First-principles data

Crystal & System & Theory & Remark & O K-edge XANES peak height (absolute cross section, peak 1 of 4) [Mb] & O K-edge XAS peak cross-section (peak 2 of 4) [Mb] & Oxygen K-edge X-ray absorption cross section at peak 3 of 4 [Mb] & O K-edge XAS intensity at the top of peak 4 of 4 (as a cross section) [Mb] \\
\hline
amorphous InGaZnO4 & O atom (neighbours Ga at 1.80 Å (which has 4 O), Ga at 1.98 Å (5 O), In at 2.15 Å (6 O)), defect-free, quenched sample 6, 1 eV broadening, energy scale calibrated to ZnO's measured peak & LAK with a full core hole on r2SCAN geometries & not checked against measurements; a learned potential made the glass & 0.93 & 0.78 & 0.69 & 0.42 \\